First-principles data

Sr7CaPt2O12 (R32) | hybrid DFT (HSE06) | ε_inf 4.00 | optical refractive index 2.00 | refractive index anisotropy (Δn) 0.060 | reflectance in the transparent region below the gap 0.111 | high-frequency polarizability α∞ 38.3 Å³ per formula unit
3R-ZrCl2 | r2SCAN+rVV10 | shortest Zr–Cl bond length 2.60 angstrom
Ba3 F3 Se1 (R-3, No. 148) | r2SCAN+rVV10 | per-axis rms displacement of Ba atoms from equilibrium at 0 K 0.040 angstrom | per-axis rms displacement of Se atoms from equilibrium at 0 K 0.045 angstrom | per-axis rms displacement of F atoms from equilibrium at 0 K 0.071 angstrom
polar Dion–Jacobson phase CsNdNb2O7 | DFT (r2SCAN) | stiffness matrix element C44 83.2 GPa | stiffness matrix element C55 27.0 GPa | stiffness matrix element C66 25.3 GPa